Q: What does hybrid DFT (HSE06) give for a pair made of Hf on the Si site and P on the Si site in α-quartz silicon dioxide (P3221) (charge 0, spin 1/2, about C1 symmetry, nucleus: O with 1 P at 1.58 Å and 1 Hf at 1.98 Å, 1.58 Å from the atom with the most spin) (remark: this charge is never the stable one)?
A: The spin-up minus spin-down p occupation in the atom's PAW sphere is 0.012 electrons.